Simulation summary

According to r²SCAN, ordered Cd0.2Hg0.8Se0.2Te0.8 (#1) has an average bond length from Hg to its 4 closest atoms of 2.817 angstrom.

At the r²SCAN level, Cd2HgTe3 (Cmc21) shows an average bond length from Hg to its 4 closest atoms of 2.849 angstrom.